Within r2SCAN+rVV10//rev-vdW-DF2, CO2* on CO-precovered Rh(211), 9.4 CO nm⁻² (supercell area of 1.07 nm²) (remark: the same calculation in rev-vdW-DF2 missed its lab check on clean surfaces; the slab's lower magnetic state isn't used; it binds differently on the clean surface) is found to have a change in adsorption energy from the clean surface (positive if weaker) of 0.77 eV.
Within optB88-vdW//rev-vdW-DF2, H2 adsorbed on Ir(111) precovered with 7.8 Cl per nm² (1.03 nm² cell) (remark: the same calculation in rev-vdW-DF2 missed its lab check on clean surfaces; the search may have missed a lower arrangement of the layer; it binds differently on the clean surface) is found to have a change in adsorption energy from the clean surface (positive if weaker) of -0.09 eV.
Within r2SCAN+rVV10//rev-vdW-DF2, Al(CH3)3* on N(CH3)2-precovered Mo(110), 4.5 N(CH3)2 nm⁻² (supercell area of 1.12 nm²) (remark: the same calculation in rev-vdW-DF2 missed its lab check on clean surfaces; an adsorbed state may be short-lived; it binds differently on the clean surface) is found to have a change in adsorption energy from the clean surface (positive if weaker) of 1.65 eV.
MoF5 on Mo3Si(110) with Si termination and an Cl precoverage of 7.4 per nm² (supercell area of 1.35 nm²) was studied in RPBE//rev-vdW-DF2 (remark: the same calculation in rev-vdW-DF2 missed its lab check on clean surfaces; the layer rearranges into a higher form than its reference, and a lower one may exist; it may split as it lands; an adsorbed state may be short-lived), where its change in adsorption energy from the clean surface (positive if weaker) equals 2.61 eV.